Computed values

compound & theory & remark & result \\
\hline
the gas-phase reaction ReCp(CO)2(PH3) → ReCp(CO)2 + PH3 & a collision-limit estimate on PBE0-D3(BJ) & not checked against measurements & log₁₀ of the upper-bound high-pressure-limit rate coefficient in s⁻¹ at 200 °C -8.8; log₁₀ of the upper-bound high-pressure-limit rate coefficient in s⁻¹ at 300 °C -4.1; log₁₀ of the upper-bound high-pressure-limit rate coefficient in s⁻¹ at 400 °C -0.9 \\
gas-phase reaction Zr(GeH3)Cl3 → ZrCl3 + GeH3 & a collision-limit estimate on CCSD(T)//PBE0-D3(BJ) & not checked against measurements & log₁₀ of the upper-bound high-pressure-limit rate coefficient in s⁻¹ at 200 °C -7.4; log₁₀ of the upper-bound high-pressure-limit rate coefficient in s⁻¹ at 300 °C -3.0; log₁₀ of the upper-bound high-pressure-limit rate coefficient in s⁻¹ at 400 °C 0.1 \\
the gas-phase reaction MnCp(CO)2(OH2) → MnCp(CO)2 + H2O & a collision-limit estimate on ωB97M(2)//PBE0-D3(BJ) & not checked against measurements; far from the other functionals; a ground state's spin is unsure & log₁₀ of the upper-bound high-pressure-limit rate coefficient in s⁻¹ at 200 °C 3.7; log₁₀ of the upper-bound high-pressure-limit rate coefficient in s⁻¹ at 300 °C 6.2; log₁₀ of the upper-bound high-pressure-limit rate coefficient in s⁻¹ at 400 °C 8.0 \\
the gas-phase reaction MoEtCl5 → MoCl5 + Et & a collision-limit estimate on r²SCAN-D4//PBE0-D3(BJ) & not checked against measurements; at the collision or kT/h limit & log₁₀ of the upper-bound high-pressure-limit rate coefficient in s⁻¹ at 200 °C 13.0 \\
the gas-phase reaction GeMe → Ge + Me & a collision-limit estimate on r²SCAN-D4//PBE0-D3(BJ) & not checked against measurements & log₁₀ of the upper-bound high-pressure-limit rate coefficient in s⁻¹ at 200 °C -10.9; log₁₀ of the upper-bound high-pressure-limit rate coefficient in s⁻¹ at 300 °C -6.3; log₁₀ of the upper-bound high-pressure-limit rate coefficient in s⁻¹ at 400 °C -3.0 \\
gas-phase reaction HfMe3 → HfMe2 + Me & a collision-limit estimate on PBE0-D3(BJ) & not checked against measurements & log₁₀ of the upper-bound high-pressure-limit rate coefficient in s⁻¹ at 200 °C -16.7; log₁₀ of the upper-bound high-pressure-limit rate coefficient in s⁻¹ at 300 °C -10.8; log₁₀ of the upper-bound high-pressure-limit rate coefficient in s⁻¹ at 400 °C -6.6 \\
gas-phase reaction Ti(OH) → Ti + OH & a collision-limit estimate on ωB97M-V//PBE0-D3(BJ) & not checked against measurements; a ground state's spin is unsure & log₁₀ of the upper-bound high-pressure-limit rate coefficient in s⁻¹ at 200 °C -31.3; log₁₀ of the upper-bound high-pressure-limit rate coefficient in s⁻¹ at 300 °C -23.1; log₁₀ of the upper-bound high-pressure-limit rate coefficient in s⁻¹ at 400 °C -17.3 \\
gas-phase reaction Zr(OMe)3(OSiMe3) → Zr(OMe)3 + OSiMe3 & a collision-limit estimate on r²SCAN-D4//PBE0-D3(BJ) & not checked against measurements & log₁₀ of the upper-bound high-pressure-limit rate coefficient in s⁻¹ at 200 °C -37.6; log₁₀ of the upper-bound high-pressure-limit rate coefficient in s⁻¹ at 300 °C -27.4; log₁₀ of the upper-bound high-pressure-limit rate coefficient in s⁻¹ at 400 °C -20.2 \\